## Al$_3$Sc [Pm-3m], (211) face, outer planes as cut: AlSc/Al2/AlSc/Al2 at depths of 0.0/0.8/1.7/2.5 Å
optB88-vdW//rev-vdW-DF2 results
remark: not checked against measurements
vacuum work function: 4.0 eV